Simulation summary

r²SCAN run on a-InGaZnO4 cooled at a rate of 3 × 10¹² K/s, In atom (bonded to 6 O; to 5 O without the defect; 2.60 Å from the defect) at an O vacancy holding two H (charge +2; as one H on metal and a hydroxyl; the missing O was bonded to 2 In and 1 Ga; nearest metals Ga at 1.9 Å, In at 2.0 Å, In at 2.3 Å, Ga at 3.3 Å and Zn at 3.6 Å) (remark: not checked against measurements; a learned potential made the glass; without the cell's charged background, about 0.2 eV higher per unit of positive charge; with the core hole its sign may differ) finished: ΔE_B(In 1s, initial state) with respect to the pristine-film In average = 0.13 eV, initial-state In 1s core-level shift (CLS) from the same atom's binding energy in the pristine structure = 0.37 eV
r²SCAN run on amorphous In-Ga-Zn oxide (In:Ga:Zn = 1:3:2), In atom (neighbours O at 2.08, 2.13, 2.13, 2.14 and 2.16 Å; nearest metal Ga at 2.97 Å), defect-free, quenched sample 7 (remark: not checked against measurements; a learned potential made the glass) finished: ΔE_B(In 1s, initial state) with respect to the pristine-film In average = 0.15 eV
r²SCAN run on amorphous In2O3, In atom (bonded to 6 O; to 5 O without the defect; 3.84 Å from the defect) at an O vacancy (charge +2; the missing O was bonded to 4 In; nearest metals In at 2.2 Å, In at 2.3 Å, In at 2.3 Å, In at 2.7 Å and In at 3.6 Å) (remark: not checked against measurements; a learned potential made the glass; includes a lasting rearrangement of the glass; without the cell's charged background, about 0.2 eV higher per unit of positive charge; with the core hole its sign may differ) finished: ΔE_B(In 1s, initial state) with respect to the pristine-film In average = -0.24 eV, initial-state In 1s core-level shift (CLS) from the same atom's binding energy in the pristine structure = 0.01 eV
r²SCAN run on amorphous In-Zn-O with In:Zn = 2:1, In atom (bonded to 5 O; 3.50 Å from the defect) (the lower in shift of 2 such) at interstitial H (charge -1; as H on metal; nearest metals Zn at 1.6 Å, Zn at 1.7 Å, In at 3.0 Å, Zn at 3.3 Å and In at 3.4 Å) (remark: not checked against measurements; a learned potential made the glass; usually not the lowest form at this charge; without the cell's charged background, about 0.2 eV higher per unit of positive charge; with the core hole its sign may differ) finished: ΔE_B(In 1s, initial state) with respect to the pristine-film In average = -0.47 eV, initial-state In 1s core-level shift (CLS) from the same atom's binding energy in the pristine structure = 0.05 eV
r²SCAN run on amorphous In-Ga-Zn oxide (In:Ga:Zn = 3:2:1), In atom (bonded to 6 O; 3.27 Å from the defect) at interstitial H (charge -1; as H on metal; nearest metals Ga at 1.8 Å, In at 2.0 Å, Zn at 2.4 Å, In at 2.5 Å and Ga at 2.8 Å) (remark: not checked against measurements; a learned potential made the glass; usually not the lowest form at this charge; includes a lasting rearrangement of the glass; without the cell's charged background, about 0.2 eV higher per unit of positive charge; with the core hole its sign may differ) finished: ΔE_B(In 1s, initial state) with respect to the pristine-film In average = 0.09 eV, initial-state In 1s core-level shift (CLS) from the same atom's binding energy in the pristine structure = -0.10 eV
r²SCAN run on amorphous 3:1:2 indium-gallium-zinc oxide, In atom (bonded to 4 O and 1 H; to 5 O without the defect; 1.83 Å from the defect) at interstitial H (charge -1; as H on metal; nearest metals Ga at 1.8 Å, In at 1.8 Å, Zn at 2.9 Å, In at 3.0 Å and In at 3.3 Å) (remark: not checked against measurements; a learned potential made the glass; usually not the lowest form at this charge; without the cell's charged background, about 0.2 eV higher per unit of positive charge; with the core hole its sign may differ) finished: ΔE_B(In 1s, initial state) with respect to the pristine-film In average = -0.01 eV, initial-state In 1s core-level shift (CLS) from the same atom's binding energy in the pristine structure = -0.09 eV
r²SCAN run on amorphous 10:1:1 indium-gallium-zinc oxide, In atom (with a share of the trapped electrons; neighbours O at 2.11, 2.11, 2.14 and 2.33 Å; nearest metal In at 3.01 Å; 2.08 Å from the defect) at an O vacancy (charge 0; the missing O was bonded to 4 In; nearest metals In at 1.9 Å, In at 2.1 Å, In at 2.3 Å, In at 2.3 Å and In at 3.4 Å) (remark: not checked against measurements; a learned potential made the glass; with the core hole its sign may differ) finished: ΔE_B(In 1s, initial state) with respect to the pristine-film In average = 0.39 eV, initial-state In 1s core-level shift (CLS) from the same atom's binding energy in the pristine structure = 0.30 eV
r²SCAN run on amorphous In-Ga-O with In:Ga = 1:2, In atom (bonded to 6 O; 2.39 Å from the defect) at an O vacancy (charge +2; the missing O was bonded to 2 In and 1 Ga; nearest metals Ga at 2.1 Å, In at 2.4 Å, In at 2.7 Å, Ga at 3.0 Å and Ga at 3.4 Å) (remark: not checked against measurements; a learned potential made the glass; without the cell's charged background, about 0.2 eV higher per unit of positive charge; with the core hole its sign may differ) finished: ΔE_B(In 1s, initial state) with respect to the pristine-film In average = 0.63 eV, initial-state In 1s core-level shift (CLS) from the same atom's binding energy in the pristine structure = 0.34 eV